formula; space group; method; remark; ΔH_f [eV per atom]
Sn2NaAgCl6; R3, no. 146; SCAN+rVV10; doubtful: it includes the strain energy of another functional's geometry; -1.21